We ran r2SCAN meta-GGA on the recoil ejection of SiF(OH) from the surface of α-cristobalite SiO2(101) with 4.9 F per nm², then modified (added HF: 0.6 per nm²) (kick along the outward normal to the group SiF(OH) as a whole, which has 2 Si-O bonds to the surface and whose Si lies 1.47 Å below the highest atom, 1.63 nm² cell at 0 K) and found that its average net atomic charge (Bader) per O atom bonded to it before the recoil is applied is -1.62 e.